DFT results

AlN(10-10), with one NH2 on each top Al and one H on each top N, after replacing 1.1 NH2 per nm² by F, 0.93 nm² cell; RPBE//r2SCAN+rVV10; shift of the vacuum level from the unmodified surface (against the potential deep in the slab) 0.26 eV
hydroxylated monoclinic HfO2(-111), with 2.3 terminal OH and 2.3 bridging OH per nm², after replacing 4.6 OH per nm² by F, 1.31 nm² cell; r2SCAN+rVV10; shift of the vacuum level from the unmodified surface (against the potential deep in the slab) 0.36 eV
initially adsorbate-free β-Ga$_2$O$_3$(010) surface in a rearranged configuration, with O atoms replaced at an areal density of 10.2 nm⁻², each by 2 F, 1.37 nm² cell; r2SCAN+rVV10 (remark: a rebuilt layer, which a real surface needn't reach); shift of the vacuum level from the unmodified surface (against the potential deep in the slab) 0.82 eV
initially unpassivated, dimerized silicon (100) in the buckled p(2×2) structure, after adsorbing 13.5 chlorine atoms per nm², 1.18 nm² cell; RPBE//r2SCAN+rVV10 (remark: a rebuilt layer, which a real surface needn't reach; r2SCAN+rVV10 missed its lab check on level shifts); shift of the vacuum level from the unmodified surface (against the potential deep in the slab) 0.71 eV
rearranged form of amorphous Si3N4 with F and NH, after replacing 0.9 N per nm² by 3 F each, 1.16 nm² cell; r2SCAN+rVV10 (remark: one patch of a glass that a learned potential made); shift of the vacuum level from the unmodified surface (against the potential deep in the slab) 0.26 eV